We ran GGA-PBEsol on the (010) In3Cu surface (space group P2_1/m) (11.8 Å film) and found that its specific surface energy is 0.75 J/m2.